clean Si(001) 2×1, reaction H2O(g) → OH* + H* (dissociative adsorption) at neighbouring atoms of two dimers in one row (bare Ge and bare Ge), in-plane supercell area 2.36 nm² by transition-state theory on HSE06-D3(BJ)//r2SCAN+rVV10 (remark: r2SCAN+rVV10 missed its lab check on barriers; a state with two lone dangling bonds may have a lower, spin-polarized form) → log₁₀ of the rate of crossing the barrier from the gas, per free site, in s⁻¹, at p = 1 Torr and T = 400 °C -0.1, log₁₀ of the rate of crossing the barrier from the gas, per free site, in s⁻¹, at p = 1 Torr and T = 600 °C 0.4, log₁₀ of the rate of crossing the barrier from the gas, per free site, in s⁻¹, at p = 1 Torr and T = 800 °C 0.8, log₁₀ of the rate of crossing the barrier from the gas, per free site, in s⁻¹, at p = 1 Torr and T = 1000 °C 1.1
surface reaction CHOH_ads → CH_ads + OH_ads over Ir(111) by RPBE//rev-vdW-DF2 (remark: not checked against measurements) → energy change of the surface reaction, each species adsorbed on its own -0.06 eV
bare (111)-oriented palladium surface, O atom (in ClMoO2; bonded to Mo, and to Pd of the surface) of the adsorbed product of the step MoO2Cl2 → MoO2Cl* + Cl*, θ = 0.95 nm⁻² by PBEsol ΔSCF on r2SCAN+rVV10 geometries (remark: its lab check passed, but had no case like this; the product may have lower forms) → Fermi-referenced O 1s XPS binding energy calibrated to a single measured peak 529.89 eV
Al(CH2CHCH2)Cl2 adsorbed on Al/Rh-terminated RhAl(110) by detailed balance with unit sticking on optB88-vdW//rev-vdW-DF2 (remark: the same calculation in rev-vdW-DF2 missed its lab check on binding energies) → lg(k_des/s⁻¹) at T = 200 °C -6.7, lg(k_des/s⁻¹) at T = 300 °C -2.3, lg(k_des/s⁻¹) at T = 400 °C 0.9
orthorhombic O₃PbZr, Y_Pb defect, 4h site, CN = 8 (O), d_avg = 2.73 Å by r²SCAN → closest yttrium–oxygen distance, charge state +1 2.34 Å, Y displacement from the ideal lattice site, charge state +1 0.13 Å, closest yttrium–oxygen distance, charge state -1 2.25 Å, Y displacement from the ideal lattice site, charge state -1 0.13 Å
baddeleyite-type HfO₂, (F_O + Si_Hf) complex, charge-state-specific ground-state geometry by HSE (remark: the supercell may bias an open shell's anisotropy; not checked against measurements) → dE_f/dε for biaxial strain in the (001) plane, tension positive, q = 0 28 meV/%, slope of defect formation energy vs. axial tensile strain, uniaxial stress in the [100] direction, q = 0 -12 meV/%
amorphous SiO2 with 4.1 OH per nm², carrying the product of O-H* + RuCp2 → O-Ru(C5H5)* + CpH, reaction Ru(C5H5)* + H2 → RuH* + CpH, in-plane cell area 1.45 nm² by optB88-vdW//r2SCAN+rVV10 (remark: not checked against measurements; a lower path may exist; a structure isn't fully relaxed; one patch of a glass that a learned potential made; the precursor's own reaction is doubtful; the slab has a lower form) → activation energy from the adsorbed state 1.24 eV, ΔE‡ relative to the separated reactants 0.92 eV
BN (space group F-43m, No. 216), Sn_N at the (111) intrinsic stacking fault, net charge -1 e by r²SCAN (remark: not checked against measurements) → dopant segregation energy at the site closest to the fault plane, taken from the side of the polar fault with the lower dopant energy, negative values meaning segregation is favored -0.439 eV
Si2N2O (space group Cmc21), Ti on Si's site, charge -2, spin 1, about C1 symmetry, nucleus: Si with 1 O at 1.64 Å and 3 N at 1.64 to 1.75 Å, 3.31 Å from the atom with the most spin by DD-PBE0 on HSE06 geometries (remark: this charge is never the stable one; the ground state is unsure) → Voronoi spin population of the atom 0.013 electrons
a-Al₂O₃ on a-InGaZn₄O₇, model's only O atom bonded to one Al, one Ga and one In in the amorphous InGaZn4O7 in a stack by PBEsol on HSE06 geometries (remark: atoms' shifts narrowly missed their lab check; one small model of the interface) → initial-state O 1s binding energy minus the mean value inside amorphous InGaZn₄O₇ -0.24 eV
gaseous Fe(PF3)2, name: bis(trifluorophosphine)iron by B2GP-PLYP-D3(BJ)//ωB97X-D3(BJ) (remark: not checked against measurements; spin-contaminated) → vertical ionization energy 7.42 eV, IE_ad 6.11 eV, vertical electron affinity 1.01 eV, adiabatic electron affinity (EA_a) 1.23 eV, anion vertical detachment energy 1.52 eV
thermal ALD of WSi2 on Si-terminated tetragonal WSi2(112) from WO2Cl2, then SiH2I2, doses: 10 Pa for 2 s then 100 Pa for 10 s, with 5 s purges by a mean-field microkinetic model on optB88-vdW//rev-vdW-DF2 (worse than guessing on published processes) (remark: this model missed its lab check; some by-products' volatility is assumed; saturation is unsure, as dense layers rebuild the surface; no growth of WSi2, with solid SiO2 favoured; that may be false, as this functional puts deposition too far uphill) → net Si growth per cycle at 200 °C 0.00 atoms/nm², net W growth per cycle at 200 °C 0.00 atoms/nm², net Si growth per cycle at 400 °C 0.00 atoms/nm², net W growth per cycle at 400 °C 0.00 atoms/nm²
a single Mo adatom on Mo(110) with Sn in a quarter of its top layer by transition-state theory on RPBE with r2SCAN+rVV10's prefactor (remark: not checked against measurements; the added element's arrangement is assumed; the prefactor is assumed, and may be tenfold off) → kex per path, adatom ↔ surface atom (T = 25 °C) 1.7e-19 s⁻¹, kex per path, adatom ↔ surface atom (T = 100 °C) 3.5e-13 s⁻¹, kex per path, adatom ↔ surface atom (T = 250 °C) 5.3e-06 s⁻¹, kex per path, adatom ↔ surface atom (T = 400 °C) 0.051 s⁻¹
beta-Ga₂O₃ (space group C2/m, No. 12), Cr_Ga defect, charge +2, spin 1/2, on the Ga site with 4 O at a mean 1.84 Å, about Cs symmetry, nucleus: Ga with 6 O at 1.90 to 2.14 Å, 3.33 Å from the atom with the most spin by DD-PBE0 on HSE06 geometries (remark: the isotropic part lacks core polarization) → Fermi contact term for ⁶⁹Ga 11.2 MHz, axial hyperfine coupling constant b of ⁶⁹Ga (with A∥ = a + 2b) 1.06 MHz
low-density non-crystalline InGaZnO₄ (mass density 4.75 g/cm³), O atom (neighbours Ga at 1.82 Å (which has 4 O), Zn at 1.86 Å (3 O), Zn at 1.88 Å (3 O); 3.32 Å from the defect) at an O vacancy (charge 0; the missing O was bonded to 1 In, 1 Ga and 1 Zn; nearest metals In at 1.7 Å, Ga at 1.7 Å, Zn at 2.4 Å, Ga at 3.0 Å and Zn at 3.7 Å) by r²SCAN (remark: such values missed their lab check; a learned potential made the glass) → ¹⁷O quadrupolar coupling constant C_Q 5.12 MHz, quadrupole asymmetry parameter η 0.15
the gas-phase dissociative electron attachment e⁻ + Sc(NH2) → Sc + NH2⁻ by B2GP-PLYP-D3(BJ)//ωB97X-D3(BJ) (remark: not checked against measurements; spin-contaminated) → Eth (thermochemical, 0 K) 2.92 eV
[Si(C₃H₃O₄)(OH)₃] = [Si(C₃H₂O₄)(OH)₃]⁻ + H⁺ in aqueous solution, ligand, in any protonation state: malonate by DLPNO-CCSD(T)/CBS//B3LYP-D4 plus ωB97M-V/SMD solvation with no outer waters and a literature proton hydration energy (remark: the same calculation in ωB97M-V/SMD missed its lab check; the method's mean absolute error on like measurements is 4.4 log units) → ionisation constant pKa at 25 °C 4.3
β-Si3N4(0001) with 6.0 NH2 and 6.0 NH per nm², N atom (in C6H23HfN6Ti; bonded to 2 H, Hf and Ti) of the adsorbed product of the step Hf-N-H* + Ti(NMe2)4 → Hf-N-Ti(NMe2)3* + HNMe2 (earlier: HfCl4 binds at N-H and loses Cl as HCl, then NH3 replaces the grafted group's Cl with NH2, releasing HCl (three times)), coverage 0.67 per nm² by r2SCAN ΔSCF on r2SCAN+rVV10 geometries (remark: not checked against measurements; the product may have lower forms) → N 1s binding energy shift relative to N bonded to 3 H in gas-phase NH₃ -4.46 eV, initial-state contribution to the N 1s core-level shift relative to N bonded to 3 H in gas-phase NH₃ -1.61 eV, electronic relaxation part of the nitrogen 1s XPS shift, referenced to N attached to 3 H in NH₃ vapour -2.85 eV
single boron atom substituted into the copper lattice 5.4 Å beneath the (100) face by RPBE on rescaled rev-vdW-DF2 geometries (remark: the same calculation in rev-vdW-DF2 missed its lab check on pure metals) → energy change on replacing one copper atom with boron drawn from gaseous BH₃ less 3/2 H₂, the removed atom going to solid copper 1.06 eV
bare α-Al2O3(0001), O atom (bonded to C, and to Al of the surface) of intact adsorbed acetic acid, coverage 0.73 per nm² by PBEsol ΔSCF on r2SCAN+rVV10 geometries (remark: at best metastable, as a reacted form is lower; less sure, as electrons probably drifted into a level that the hole pulls down) → EB(O 1s) (adsorbate-free surface E_vac = 0, calibrated to one experimental line) 539.24 eV, O 1s binding energy shift relative to the substrate peak 3.78 eV
AlIr (space group Pm-3m, No. 221), Va_Ir⁰ defect, with pure iridium as the reservoir for the removed atom by r2SCAN+rVV10 on rescaled r2SCAN geometries (remark: not checked against measurements; the real crystal is probably full of vacancies, unlike this ideal one) → formation energy E_f 0.73 eV
tetragonal AlPt₃ (space group P4/mbm, No. 127), r2SCAN-optimized geometry by r²SCAN → G/A (ballistic) across (001) 0.412 ×10¹⁵ S/m², G/A (ballistic) across (100) 0.553 ×10¹⁵ S/m², G/A (ballistic) across (110) 0.559 ×10¹⁵ S/m², G/A (ballistic) across (101) 0.534 ×10¹⁵ S/m², G/A (ballistic) across (111) 0.541 ×10¹⁵ S/m²
the gas-phase dissociation BF3(NH3) → BF2(NH3) + F by PBE0-D3(BJ)//ωB97X-D3(BJ) (remark: not checked against measurements) → energy required to break the bond at T = 0 K 7.14 eV
La-doped wurtzite Al₀.₆₇Sc₀.₃₃N with La on 16.7% of cation sites, (0001) film, -1% biaxial strain, Al₂₄Sc₁₆La₈N₄₈ SQS cell, homogeneous polarization switching via the h-BN-like structure by r2SCAN+rVV10 → mean anion–cation relative displacement 1.101 Å, anion effective charge Z_eff averaged over its displacement -2.97 e